Sr₁₆MoSi₇O₃₂ (P1, no. 1) by r2SCAN0 → mass density 4.66 g cm⁻³, energy above the lowest-energy combination of other phases 24 meV per atom